With PBEsol, we obtain for orthorhombic Na2AgCl3 [Immm] (under biaxial strain of -1% in the (001) plane) (remark: without LO-TO splitting) a top optical phonon of 210 cm-1.
Calculations on triclinic BeAl2Te3Se [P1] (uniaxial [100] strain of +3%) with PBEsol (remark: without LO-TO splitting) yield a top optical phonon of 464 cm-1.